Computed values

crystal; space group; theory; result
BaPuCl6; R-3; r2SCAN+U; "average QTAIM charge of Ba 1.67 e; average QTAIM charge of Pu 2.32 e; average QTAIM charge of Cl -0.66 e"
LaBiSe3; Pnma; r2SCAN+rVV10; "electron m* (∥ b) 0.67 m_e; electron effective mass along the c axis 1.2 m_e; m_e*[100] 2.4 m_e"
Sr2LaSb2; P-3m1; r2SCAN+rVV10; net spin moment with SOC 0.52 μB per formula unit
SrTiRhP2; I-4m2; r2SCAN; "reflectance at a wavelength of 450 nm 39 %; reflectance at a wavelength of 550 nm 42 %; reflectance at a wavelength of 633 nm 35 %; reflectance at a wavelength of 650 nm 33 %"